Calculated properties

With transition-state theory with Eckart tunneling on ωB97M-V//ωB97X-D3(BJ), we obtain for gas-phase ligand exchange between SiH2I2 and SnCl4 to form SiHClI2 and SnHCl3 (remark: not checked against measurements) a log10 of the rate constant in cm³ molecule⁻¹ s⁻¹ (100 °C, high-pressure limit) of -33.3, a log10 of the rate constant in cm³ molecule⁻¹ s⁻¹ (200 °C, high-pressure limit) of -29.6, a log10 of the rate constant in cm³ molecule⁻¹ s⁻¹ (300 °C, high-pressure limit) of -27.2 and a log10 of the rate constant in cm³ molecule⁻¹ s⁻¹ (400 °C, high-pressure limit) of -25.4.
Calculations on interstitial Zn in ZrSiO4 [I41/amd] with G0W0 from r2SCAN + r2SCAN relaxation energies (remark: a lower state may be missing; a charge may not be stable; the host's gap may be too narrow; not converged with the cell's size; not checked against measurements) yield a transition level above valence band (+2/+1) of 5.68 eV and a transition level above valence band (+1/0) of 5.46 eV.
With r2SCAN+rVV10//rev-vdW-DF2, we obtain for the reaction Ti(N(CH3)2)4* + H* → Ti(N(CH3)2)3* + HN(CH3)2* on Si/Ti-terminated Ti5Si3(0001) (remark: the same calculation in rev-vdW-DF2 missed its lab check; run without spin, with rev-vdW-DF2's change with spin added; the program warned about an electronic state; an H atom lies under the surface at this top, so a lower path may exist; a much lower path may exist; only an estimate, as no saddle converged) an activation barrier from the separately adsorbed reactants of 2.09 eV.
With binary-encounter-Bethe (BEB) theory on G0W0 levels//ωB97X-D3(BJ), we obtain for gaseous W(CO)5(NMe3) (name: pentacarbonyl(trimethylamine)tungsten) (remark: not checked against measurements) a total electron-impact ionization cross section at 8 eV of 0.346 Å², a total electron-impact ionization cross section at 10 eV of 1.67 Å², a total electron-impact ionization cross section at 12 eV of 2.92 Å², a total electron-impact ionization cross section at 15 eV of 5.01 Å², a total electron-impact ionization cross section at 20 eV of 11.5 Å² and a total electron-impact ionization cross section at 30 eV of 21.6 Å².
With r2SCAN on HSE06 geometries, we obtain for the Ti_{i} defect in zincblende GaAs (charge +1, spin 3/2, about Td symmetry, nucleus: As with 4 Ga at 2.46 to 2.53 Å and 1 Ti at 2.85 Å, 2.85 Å from the atom with the most spin, mean of 6 alike) a quadrupole coupling eQVzz/h of ⁷⁵As of -11.6 MHz and a net spin on the atom (in its Voronoi cell) of 0.086 electrons.
With r²SCAN, we obtain for an In atom (bonded to 5 O; 3.40 Å from the defect) at interstitial H (charge -1; as a hydroxyl; nearest metals Ga at 2.5 Å, Ga at 2.6 Å, In at 2.9 Å, In at 3.1 Å and Ga at 3.3 Å) in In-Ga-O in the amorphous phase (In:Ga at. ratio 1:2) (remark: such values missed their lab check, which had only other elements; a learned potential made the glass; it may ionize in a larger cell; metals trap two of the electrons, and in HSE06 such forms are almost never as stable as charge +1) a quadrupole coupling C_Q of ¹¹⁵In of -212 MHz and a field-gradient asymmetry η of 0.84.
With RPBE on r2SCAN geometries, we obtain for the recoil ejection of AlF from the surface of initially bare Al(110), then modified (added F: 2.2 per nm²) (kick along the outward normal to the group AlF as a whole, which has 7 Al-Al bonds to the surface and whose Al lies 1.67 Å below the highest atom, 0.90 nm² cell at 0 K) (remark: the same calculation in r2SCAN missed its lab check on differences between elements' cohesive energies) a frozen-atom removal energy (to take neutral AlF far away with every atom frozen) of 1.68 eV.
Calculations on Cd diffusing by the vacancy mechanism in NiAl [Pm-3m] (on Al's site, paired with a vacancy of Al) with r²SCAN (remark: in the lowest pair an atom of Ni has filled the Al vacancy and left its own site empty) yield a Bader charge of Cd (in the lowest state) of -0.07 e, a magnetic moment of Cd (in the lowest state) of 0 μB, a relaxation volume (in the lowest state) of -0.9 Å³, a shortest Cd-Ni distance (in the lowest state) of 2.58 Å and a shortest Cd-Al distance (in the lowest state) of 2.78 Å.
Calculations on H2O* → OH* + H* on Ru(0001) with 1.9 chd per nm² (1.59 nm² cell, chd: 1,3-cyclohexadiene) with r2SCAN+rVV10//rev-vdW-DF2 (remark: not checked against measurements) yield a reaction energy (each species adsorbed separately) of -0.66 eV.
With DD-PBE0 on HSE06 geometries, we obtain for the Mg_{Hf} defect in HfO2 [Pca2_1] (charge -1, spin 1/2, about C1 symmetry, nucleus: O with 3 Hf at 2.05 to 2.15 Å, 2.76 Å from the atom with the most spin) (remark: this charge is never the stable one; the electron may be partly the host's own) an isotropic ¹⁷O hyperfine coupling a of -5.17 MHz, an axial ¹⁷O hyperfine coupling b (A∥ = a + 2b) of -4.48 MHz, a quadrupole coupling eQVzz/h of ¹⁷O of 2.37 MHz and a net spin on the atom (in its Voronoi cell) of 0.023 electrons.
With harmonic transition-state theory on RPBE//rev-vdW-DF2, we obtain for transfer of a CH3CH(CH2)CH3 ligand from adsorbed Al(CH3CH(CH2)CH3)2(EtCp) to the Al/Ru-terminated RuAl(110) surface, leaving Al(CH3CH(CH2)CH3)(EtCp)* a log10 of the reaction probability per collision from the gas (300 °C) of -4.9.
Calculations on the gas-phase ligand exchange Cu(P(CH3)3)(acac) + Zn(C2H5)2 → Cu(P(CH3)3)(C2H5) + Zn(C2H5)(acac) (acac: acetylacetonate) with PW6B95-D3(BJ)//ωB97X-D3(BJ) (remark: not checked against measurements; the saddle lies below the separated products; a lower saddle may exist) yield an activation enthalpy at 298 K (from separated reactants, singlet path) of -28.9 kJ/mol.
Calculations on the N_{O} defect in monoclinic ZrO2 [P2_1/c] (on the O site with 3 Zr neighbours at a mean 2.09 Å, net spin 0 μB at charge +3 and 1 μB at charge +2, in a metastable form at charge +2) with HSE06 (remark: one charge is never the lowest (negative U); the spin is unsure) yield a mass-weighted displacement ΔQ between the charge states (+3/+2) of 4.96 amu^½ Å and a largest displacement of an atom between the charge states (+3/+2) of 0.86 Å.
Calculations on one impact of a neutral 35 eV Ar atom on bare non-crystalline Al2O3 (incident along the normal, aimed at a point 0.1 Å from the highest atom, which is O, on a line that passes 0.10 Å from O at the top and 1.49 Å from Al 0.5 Å below the top, slab at 0 K, depths below the host's highest atom, negative above it) with r2SCAN molecular dynamics (remark: one trajectory, not a mean; a learned potential made the glass) yield a distance from the projectile to its nearest atom (at 43.5 fs) of 2.13 Å, a distance from the projectile to its nearest atom (at 74.4 fs) of 2.40 Å, a distance from the projectile to its nearest atom (at 156.5 fs) of 2.59 Å, a distance from the projectile to its nearest atom (at 224.1 fs) of 2.92 Å, a distance from the projectile to its nearest atom (at 256.2 fs) of 3.44 Å and a distance from the projectile to its nearest atom (at 321.8 fs) of 4.19 Å.
With r2SCAN+rVV10, we obtain for an intact Si-O bond near the HfO2/SiO2/Si(110) interface (1.0 Å into the amorphous SiO2 from interface 1, the upper (110) face of Si against SiO2, total charge 0, reaction: among the atoms of Si-O + H2, a step that breaks H-H and forms O-H and Si-H) (remark: one path at one site in one model; a more direct path may be much lower; may include a change elsewhere in the stack; not checked against measurements) an energy of the transition state relative to the neutral site alone and H2 in the gas of 2.11 eV.
With r²SCAN, we obtain for the La_{Ti} defect in Ti2N [P4_2/mnm] (rich limits set by the pure elements or spontaneous vacancies, ignoring other compounds) (remark: not checked against measurements) a solution energy (Ti-rich, La from bulk La) of 4.42 eV and a solution energy (N-rich, La from bulk La) of 2.22 eV.